{"compound": "a-HfO2 slab with 6.7 surface OH per nm²", "system": "reaction C8H11O3Si* + H* → C8H12O3Si at a full inhibitor layer of trimethoxy(phenyl)silane (bound by SiPh(OMe)3 + H* → SiC8H11O2* + CH4O; 2.5 per nm²), 1.19 nm² supercell", "method": "transition-state theory on HSE06-D3(BJ)//r2SCAN+rVV10", "remark": "r2SCAN+rVV10 missed its lab check on layers' densities and losses; an unconfirmed saddle; one patch of a glass that a learned potential made; with estimated vibrations", "Arrhenius activation energy of the forward reaction at 250 °C [eV]": 1.10, "log10 of the forward rate constant in s⁻¹ at 250 °C": 2.4, "log10 kr (reverse reaction, kr in s⁻¹) at 250 °C": 8.0}